Computed values

B1WC gives Al3NP2 [Imm2, #44] (at 10 GPa) a calculated band gap of 0.87 eV.